At the PBEsol on HSE06 geometries level, a substitutional platinum atom complexed with a sodium interstitial defect in Si (charge 0, spin 1/2, about C1 symmetry, nucleus: Pt with 4 Si at 2.32 to 2.38 Å and 1 Na at 2.67 Å, part of the defect and with the most spin) (remark: transition-metal guests' couplings missed their lab check; the ground state is unsure; the orbital term is left out, and may be large) shows a ¹⁹⁵Pt dipolar hyperfine constant A$_{dip}$ (A$_{∥}$ = A$_{iso}$ + 2A_dip) of 171 MHz.
According to r²SCAN on HSE06 geometries, Pt on Al's site in wurtzite AlN in P63mc (charge 0, spin 3/2, about C3v symmetry, nucleus: Pt with 4 N at 2.09 to 2.10 Å, part of the defect and with the most spin) (remark: transition-metal guests' couplings missed their lab check; the orbital term is left out, and may be large; in a test radical the isotropic part was over 25% off the all-electron value) has a ¹⁹⁵Pt dipolar hyperfine constant A$_{dip}$ (A$_{∥}$ = A$_{iso}$ + 2A_dip) of -5.85 MHz.